Simulation summary

At the r2SCAN+rVV10 level, the (110) face of Ni₃AgAl₄ (P4/mmm, tetragonal) (8.1 Å thick) (remark: doubtful) shows a near-Fermi-level density of states (DOS, window half-width ≈ 0.2 eV) of 0.490 states/eV per atom.
According to OFR2, Ti₂Pt₃Zn₂ (R3̄m, rhombohedral) has a near-Fermi-level density of states (DOS, window half-width ≈ 0.2 eV) of 0.526 states/eV per atom.
According to DFT-PBEsol, a (001)-cut slab of Sc₂Zr₂N₃ (approximately 11 Å thick, indexed in the ordered unit cell, with Sn on the outermost Zr sites) has a near-Fermi-level density of states (DOS, window half-width ≈ 0.2 eV) of 0.365 states/eV per atom.
At the HISS level, the (001) surface of MgTi4N5 (Immm) (22.4 Å film) shows a near-Fermi-level density of states (DOS, window half-width ≈ 0.2 eV) of 0.231 states/eV per atom.
At the r2SCAN+SOC level, the (101̄1) face of Pt₇Ag₆ (R3̄m, rhombohedral) (9.0 Å thick) shows a near-Fermi-level density of states (DOS, window half-width ≈ 0.2 eV) of 0.555 states/eV per atom.
According to DFT-PBEsol, the (101) face of ScMo₂Al₄ (I4/mmm, tetragonal) (16.5 Å thick) has a near-Fermi-level density of states (DOS, window half-width ≈ 0.2 eV) of 0.523 states/eV per atom.
At the DFT-PBEsol level, Fe4RhPd4 (I4/mmm) shows a near-Fermi-level density of states (DOS, window half-width ≈ 0.2 eV) of 1.130 states/eV per atom, a DOS spin polarization near E_F of -57.68 % and a maximum local spin moment of 2.941 Bohr magnetons.
According to r2SCAN+rVV10, the (110) face of Ru₂CoNi₂Al₅ (P4mm, tetragonal) (6.2 Å thick) has a near-Fermi-level density of states (DOS, window half-width ≈ 0.2 eV) of 0.492 states/eV per atom.
At the DFT (r2SCAN) level, the (112̄0) face of Rh₃NiAl₆ (P3m1, trigonal) (6.2 Å thick) shows a near-Fermi-level density of states (DOS, window half-width ≈ 0.2 eV) of 0.520 states/eV per atom.
At the r2SCAN+rVV10 level, the (101̄0) face of Zr₃Ni₄Si₂ (P6̄2m, hexagonal) (5.4 Å thick) shows a near-Fermi-level density of states (DOS, window half-width ≈ 0.2 eV) of 0.944 states/eV per atom.
According to hybrid DFT (HSE06), Hf₂Se₃ (C2/c, monoclinic) has a near-Fermi-level density of states (DOS, window half-width ≈ 0.2 eV) of 0.377 states/eV per atom.
At the DFT (r2SCAN) level, the (0001) surface of Ca2Pd6Si (R-3m) (5.0 Å film) shows a near-Fermi-level density of states (DOS, window half-width ≈ 0.2 eV) of 0.236 states/eV per atom.
According to mBEEF, Zr₃Fe₂Cu (P4/mmm, tetragonal) has a near-Fermi-level density of states (DOS, window half-width ≈ 0.2 eV) of 0.536 states/eV per atom.
At the DFT (r2SCAN) level, the (100) face of Ti₃Sn₂N₅ (C2/m, monoclinic) (15.0 Å thick) shows a near-Fermi-level density of states (DOS, window half-width ≈ 0.2 eV) of 0.185 states/eV per atom.
At the rVV10+SOC level, the (010) face of UReB₄ (Cmmm, orthorhombic) (4.6 Å thick) shows a near-Fermi-level density of states (DOS, window half-width ≈ 0.2 eV) of 0.986 states/eV per atom.
At the DFT (r2SCAN) level, the (0001) face of SnNi₂Se₃ (P3̄m1, trigonal) (15.2 Å thick) shows a near-Fermi-level density of states (DOS, window half-width ≈ 0.2 eV) of 0.565 states/eV per atom.
According to BEEF-vdW, the (100) surface of ZrWCoSi2 (I-4m2) (5.6 Å film) has a near-Fermi-level density of states (DOS, window half-width ≈ 0.2 eV) of 0.793 states/eV per atom, a DOS spin polarization near E_F of -0.11 % and a maximum local spin moment of 0.361 Bohr magnetons.
At the SG4 level, the (001) surface of Ta2Pt4Ni3 (C2/m) (15.1 Å film) shows a near-Fermi-level density of states (DOS, window half-width ≈ 0.2 eV) of 0.880 states/eV per atom.
At the AM05 level, the (110) face of Au₂AgAl (P4/mmm, tetragonal) (4.4 Å thick) shows a near-Fermi-level density of states (DOS, window half-width ≈ 0.2 eV) of 0.525 states/eV per atom.
According to DFT-PBEsol, Ti₃Ru₂Pt (P4/mmm, tetragonal) has a near-Fermi-level density of states (DOS, window half-width ≈ 0.2 eV) of 0.926 states/eV per atom, a Hill-averaged shear modulus G_H of 76.29 GPa, an E_VRH of 205.5 GPa, a second-order elastic constant C11 of 315.8 GPa, a second-order elastic constant C12 of 173.7 GPa and a second-order elastic constant C13 of 181.5 GPa.
At the DFT-PBEsol level, the (110) face of NiCu₂Zn₃ (P4/mmm, tetragonal) (7.6 Å thick) shows a near-Fermi-level density of states (DOS, window half-width ≈ 0.2 eV) of 0.433 states/eV per atom.
At the hybrid DFT (HSE06) level, L12 trinickel silicide shows a near-Fermi-level density of states (DOS, window half-width ≈ 0.2 eV) of 0.333 states/eV per atom and a mean Fermi speed of 1.929 10⁵ m/s.
According to DFT (r2SCAN), a (001)-cut slab of Ta₂W₃ (approximately 8 Å thick, {100} in cubic notation) has a near-Fermi-level density of states (DOS, window half-width ≈ 0.2 eV) of 1.404 states/eV per atom.
According to DFT (r2SCAN), the (010) face of Rh₂CoCu₂Al₅ (Amm2, orthorhombic) (6.3 Å thick) has a near-Fermi-level density of states (DOS, window half-width ≈ 0.2 eV) of 0.402 states/eV per atom, a DOS spin polarization near E_F of -13.70 % and a maximum local spin moment of 0.989 Bohr magnetons.